According to HSE06 on r2SCAN+rVV10 geometries, an unsupported 6-cation-layer ZrO2 (010) slab cleaved from the monoclinic P21/c phase (surface loading of 2 H2O for every 27 Å² of each face) (remark: the same calculation in r2SCAN+rVV10 missed its lab check) has a surface formation energy (mean of both faces, relative to the crystal and free H2O at 0 K) of -0.08 J/m^2 and a total-energy change on adsorption per H2O added to the pristine slab (negative if stabilizing) of -1.149 eV.
According to one-shot HSE06 on r2SCAN+rVV10 orbitals and geometries, an unsupported 6-cation-layer HfO2 (010) slab cleaved from the monoclinic P21/c phase (1 O replaced by 2 Cl apiece on each surface per 26 Å² cell) (remark: not checked against measurements) has a surface formation energy (mean of both faces, relative to the crystal and free HCl and H2O at 0 K) of 1.15 J/m^2, a relative energy ΔE with the bulk m-phase (P21/c) and isolated HCl and H2O at 0 K as reference states of 315.0 meV per cation, an energy of the exchange reaction between the bare film and HCl, evolving H2O, per O replaced by 2 Cl (negative if exothermic) of -0.466 eV and an ionisation potential shift relative to the clean slab (measured from the bulk valence band maximum, averaged over the two faces) of 0.34 eV.